TPSSh run on Al2Bi3Ga2Sb [No. 5] (remark: doubtful: it includes the strain energy of another functional's geometry) finished: energy of mixing from GaAlBi2 and GaAlSb2 in the I-42d structure = 5.122 meV/atom